{"compound": "bilayer of GaSe-type Ga2SSe (S-Ga-Ga-Se from the bottom) on HfS2 in AbC CaaC stacking", "system": "anion positions in capital letters, lowest plane first, strained to remove the lattice mismatch", "method": "LDA", "remark": "not checked against measurements", "energy relative to AbC AbbA stacking [meV per unit cell]": 65.54, "perpendicular distance between facing atomic planes of neighbouring layers [Å]": 3.536, "electrostatic potential jump from the vacuum below to the vacuum above [mV]": 361.0}
{"compound": "bilayer of GaSe-type Ga2SeTe (Se-Ga-Ga-Te from the bottom) on ZrSe2 in AbC CaaC stacking", "system": "anion positions in capital letters, lowest plane first, strained to remove the lattice mismatch", "method": "HSE06-D3(BJ) on r²SCAN+rVV10 geometries", "remark": "not checked against measurements; sensitive to the layer spacing, which this method didn't relax", "energy relative to AbC AbbA stacking [meV per unit cell]": 133.48}